Simulation summary

Ni3Si in I4/mmm by AM05 → N(E) within ~0.2 eV of EF 0.610 states/eV per atom, mean carrier speed at the Fermi energy 3.772 10⁵ m/s, energy relative to the Pm-3m phase 48.12 meV atom⁻¹
Y2PdSn in Amm2 by DFT-PBEsol → N(E) within ~0.2 eV of EF 0.619 states/eV per atom, mean carrier speed at the Fermi energy 3.190 10⁵ m/s, Voigt–Reuss–Hill shear modulus 30.80 GPa, Hill-averaged Young's modulus 81.80 GPa, direction-averaged ωp 2.781 eV, orientationally averaged ρλ figure of merit 24.29 10⁻¹⁶ Ω m²
monoclinic Al2Cu in #12 by OFR2 → N(E) within ~0.2 eV of EF 0.303 states/eV per atom
MgTiCuZn in F-43m, at 15 GPa by DFT-PBEsol → N(E) within ~0.2 eV of EF 0.481 states/eV per atom, mean carrier speed at the Fermi energy 4.422 10⁵ m/s
tetragonal AgIr2Cu in #123 by HSEsol → N(E) within ~0.2 eV of EF 1.118 states/eV per atom, mean carrier speed at the Fermi energy 4.188 10⁵ m/s, elastic stiffness constant C11 248.7 GPa, elastic stiffness constant C12 337.5 GPa, elastic stiffness constant C13 200.0 GPa, elastic stiffness constant C33 230.7 GPa
tetragonal Ba2CaScSb2 in #115 by optB88-vdW → N(E) within ~0.2 eV of EF 1.510 states/eV per atom, Voigt–Reuss–Hill shear modulus 13.00 GPa, Hill-averaged Young's modulus 33.67 GPa, elastic stiffness constant C11 52.18 GPa, elastic stiffness constant C12 23.27 GPa, elastic stiffness constant C13 17.79 GPa
CdI2-type ZrTe2, under uniaxial strain of +4.5% in the [1-100] direction, other dimensions fixed by r2SCAN+D3(BJ) → N(E) within ~0.2 eV of EF 0.168 states/eV per atom, mean carrier speed at the Fermi energy 3.263 10⁵ m/s, E(ε) − E(0) 13.84 meV atom⁻¹, axial stress under uniaxial loading (tensile positive) 3.154 GPa
tetragonal Sc2RuNi in #123, at 20 gigapascals by AM05 (remark: doubtful) → N(E) within ~0.2 eV of EF 0.395 states/eV per atom, mean carrier speed at the Fermi energy 4.036 10⁵ m/s
monoclinic Ti2Mo in #12 by hybrid DFT (HSE06) → N(E) within ~0.2 eV of EF 1.023 states/eV per atom, mean carrier speed at the Fermi energy 3.357 10⁵ m/s
ZrCuSn in P63mc by DFT (r2SCAN) → N(E) within ~0.2 eV of EF 0.349 states/eV per atom
orthorhombic Ru2AlNi in #25 by DFT-PBEsol → N(E) within ~0.2 eV of EF 0.653 states/eV per atom, mean carrier speed at the Fermi energy 3.313 10⁵ m/s, Voigt–Reuss–Hill shear modulus 103.2 GPa, Hill-averaged Young's modulus 270.7 GPa, direction-averaged ωp 4.333 eV, orientationally averaged ρλ figure of merit 11.01 10⁻¹⁶ Ω m²
tetragonal SrPt2ZnAl in #119 by HSE03 → N(E) within ~0.2 eV of EF 0.336 states/eV per atom
orthorhombic ScTiCu2 in #51 by hybrid DFT (HSE06) → N(E) within ~0.2 eV of EF 0.497 states/eV per atom, spin polarization near EF -10.06 %, maximum site-projected spin moment 0.702 μ_B
Ta3WCo2 in Fmm2 by hybrid DFT (HSE06) → N(E) within ~0.2 eV of EF 0.599 states/eV per atom, Voigt–Reuss–Hill shear modulus 101.8 GPa, Hill-averaged Young's modulus 270.2 GPa, polycrystalline Poisson's ratio ν (Hill average) 0.327, longitudinal acoustic velocity (polycrystalline average) 5.022 km s⁻¹, transverse elastic wave velocity in the polycrystal 2.544 km s⁻¹
monoclinic In3GaN2SbP in #8 by optB88-vdW → N(E) within ~0.2 eV of EF 0.117 states/eV per atom
orthorhombic Cu2PbSe2Te in #44 by optB88-vdW → N(E) within ~0.2 eV of EF 0.759 states/eV per atom
Cr3Si-type Nb3Rh, biaxially strained by +1.5% in the (001) plane by AM05 → N(E) within ~0.2 eV of EF 0.776 states/eV per atom, E(ε) − E(0) 10.28 meV atom⁻¹, mean in-plane stress σ∥ (positive = tensile) 6.508 GPa
orthorhombic ordered Hf2Nb2Al0.5In0.5 in #65 by DFT-PBEsol → N(E) within ~0.2 eV of EF 0.906 states/eV per atom, Voigt–Reuss–Hill shear modulus 49.28 GPa, Hill-averaged Young's modulus 131.5 GPa, polycrystalline Poisson's ratio ν (Hill average) 0.334, longitudinal acoustic velocity (polycrystalline average) 4.320 km s⁻¹, transverse elastic wave velocity in the polycrystal 2.155 km s⁻¹
tetragonal CaFe2Al3 in #123 by DFT (r2SCAN) → N(E) within ~0.2 eV of EF 0.510 states/eV per atom, spin polarization near EF -31.73 %, maximum site-projected spin moment 2.411 μ_B
orthorhombic Ru3Rh in #25 by OFR2 → N(E) within ~0.2 eV of EF 0.893 states/eV per atom, mean carrier speed at the Fermi energy 5.061 10⁵ m/s
orthorhombic MoNi3 in #47, in the MoPt3 lattice by DFT (LDA) → N(E) within ~0.2 eV of EF 1.498 states/eV per atom, mean carrier speed at the Fermi energy 2.335 10⁵ m/s
Ag7Pt in Fm-3m, on the lattice of Rh7Pt by DFT (r2SCAN) → N(E) within ~0.2 eV of EF 0.201 states/eV per atom
NaCl-type ZnTe by hybrid DFT (HSE06) → N(E) within ~0.2 eV of EF 0.388 states/eV per atom, mean carrier speed at the Fermi energy 6.329 10⁵ m/s
cubic Co2AlSi in #225 by hybrid DFT (HSE06) → N(E) within ~0.2 eV of EF 0.194 states/eV per atom, spin polarization near EF 27.44 %, Voigt–Reuss–Hill shear modulus 113.5 GPa, Hill-averaged Young's modulus 289.2 GPa, elastic stiffness constant C11 344.3 GPa, elastic stiffness constant C12 147.7 GPa
tetragonal TiSi in #123 by OFR2 → N(E) within ~0.2 eV of EF 0.501 states/eV per atom, mean carrier speed at the Fermi energy 4.913 10⁵ m/s
tetragonal Sr2Fe2OSe2F2 in #139, at 12 gigapascals by PBEsol+SOC → N(E) within ~0.2 eV of EF 0.600 states/eV per atom, maximum site-projected spin moment 2.970 μ_B, maximum absolute site-resolved orbital moment m_orb 0.033 μ_B
monoclinic ordered Sn0.1Ge0.9 in #8 by OFR2 → N(E) within ~0.2 eV of EF 0.014 states/eV per atom
rhombohedral PdPt2Sb2 in #166 by DFT-PBEsol → N(E) within ~0.2 eV of EF 0.366 states/eV per atom
Sn7C in P-43m by r2SCAN+rVV10 → N(E) within ~0.2 eV of EF 0.279 states/eV per atom
trigonal VWSe2Te2 in #156 by PBEsol+SOC → N(E) within ~0.2 eV of EF 0.248 states/eV per atom, maximum site-projected spin moment 0.813 μ_B, maximum absolute site-resolved orbital moment m_orb 0.001 μ_B
rhombohedral SnGe2C in #160 by BEEF-vdW → N(E) within ~0.2 eV of EF 0.076 states/eV per atom
orthorhombic Pt2RhZn in #25 by DFT-PBEsol → N(E) within ~0.2 eV of EF 1.256 states/eV per atom, mean carrier speed at the Fermi energy 2.554 10⁵ m/s, Voigt–Reuss–Hill shear modulus 76.31 GPa, Hill-averaged Young's modulus 206.9 GPa, direction-averaged ωp 4.905 eV, orientationally averaged ρλ figure of merit 7.427 10⁻¹⁶ Ω m²